Calculated properties

We ran r2SCAN+rVV10 on Mo at the Ga position in ordered Ga0.5Al0.5Sb (P-4m2, #115) (an ordered alloy) (remark: this charge state isn't settled) and found that its Bader charge of the Mo atom (defect charge 0) is 0.57 e and its Bader charge of the Mo atom (defect charge -1) is 0.40 e.